Simulation summary

rev-vdW-DF2 run on I-precovered Ru(0001) (5.9 I per nm²) with adsorbed H2, lateral cell area: 1.02 nm² finished: Bader net charge Q_ads = -0.03 e, Δφ on adsorption = -0.05 eV, highest harmonic wavenumber of the adsorbate = 2571 cm^-1
RPBE on rescaled r2SCAN geometries run on Ir in Fm-3m, free-standing 1.09 nm thick (110) film, 8 atomic layers, with 9.5 F atoms/nm² adsorbed in an ordered layer on the top face (remark: functionals differ widely on its moments) finished: max. site magnetic moment = 0.00 μB
transition-state theory on r2SCAN-D4//PBE0-D3(BJ) run on gas-phase reaction BMe2(NHMe) → BHMe2 + HN=CH2 (remark: not checked against measurements; the saddle lies below the separated products) finished: base-10 logarithm of the high-pressure limiting rate constant (in s⁻¹) at 200 °C = -14.9, base-10 logarithm of the high-pressure limiting rate constant (in s⁻¹) at 300 °C = -10.0, base-10 logarithm of the high-pressure limiting rate constant (in s⁻¹) at 400 °C = -6.5
PBE0-D3(BJ)//ωB97X-D3(BJ) run on gaseous CoCp(CO), name: carbonyl(cyclopentadienyl)cobalt (remark: a ground state's spin is unsure) finished: adiabatic IP = 7.27 eV
r²SCAN run on HZO (HfZrO4) in Pc, Hf-site Co, atomically ordered alloy, global-minimum geometry for each charge state q (remark: not checked against measurements) finished: V_rel (q = -1, E_F = VBM) = -0.6 Å3, relaxation volume for q = -1, E_F at the CBM = -2.7 Å3
ωB97M-V//r2SCAN+rVV10 run on amorphous SiO2 surface bearing 4.1 OH groups per nm², reaction O-H* + HfCp(NMe2)3 → O-Hf(C5H5)(NMe2)2* + HNMe2 (HfCp(NMe2)3 = (cyclopentadienyl)tris(dimethylamido)hafnium) at a full inhibitor layer of methanesulfonic acid (bound by MeSO3H + OH* → CH3SO3* + H2O; 3.4 per nm²), slab cell with a surface area of 1.45 nm² (remark: not checked against measurements; from a constrained structure, not a true saddle; one patch of a glass that a learned potential made; the slab has a lower form) finished: ΔE‡ relative to the separated reactants = 0.98 eV, activation energy E_a referenced to the adsorbed state = 1.83 eV, E_TS(inhibited) − E_TS(uninhibited), each at its best site = 2.69 eV
PBEsol (partly with r2SCAN force constants) + T-matrix and Boltzmann transport run on indium gallium zinc oxide (ZnInGaO4) in R3m, In-site W, ordered cell, q = +3, no phonon-electron scattering, n_def = 1e20 cm⁻³, isotropic average (remark: the same calculation in r2SCAN missed its lab check on dopants that give free carriers; the defect's scattering is probably a little low; the change in the bonds probably reaches beyond the atoms calculated; the real, disordered material conducts heat much less well; probably a little high, from the phonon mesh) finished: suppression of the phonon thermal conductivity at 300 K = 36 %, increase in thermal resistivity at 300 K = 24 m K/kW
HSE run on theta-alumina in C2/m, vacancy–N defect pair (V_Al–N_O), energetically preferred configuration in each charge state (remark: the supercell may bias an open shell's anisotropy; not checked against measurements) finished: dE_f/dε for biaxial strain in the (001) plane, tension positive, q = 0 = 98 meV/%, slope of defect formation energy vs. axial tensile strain, uniaxial stress in the [100] direction, q = 0 = 47 meV/%